DFT results

According to r2SCAN, barium substituting for potassium (Ba_K) in perovskite KVF3 (site fraction 1/8) (remark: not the ground state) has a cell length a of 4.162 Å, an average nearest-neighbor distance at the 12-coordinate dopant site of 2.846 Å and a per-atom volume change ΔV/V0 of 2.545 %.